With r2SCAN with HSE06 band edges, we obtain for AuMg in contact with HfO2 (remark: a learned potential made the glass; doubtful) a hole barrier of 4.32 eV. With r2SCAN with HSE06 band edges, we obtain for MgNi in contact with HfSiO4 (remark: a learned potential made the glass; doubtful) a hole barrier of 5.03 eV. With r2SCAN with hybrid band edges, we obtain for Hf0.6Ta0.4O1.6N0.4 on top of 4H-SiC (remark: a learned potential made the glass) a hole barrier of 1.37 eV. With r2SCAN with HSE06 band edges, we obtain for Pt3La in contact with ZrO2 (remark: a learned potential made the glass; doubtful) a hole barrier of 3.68 eV.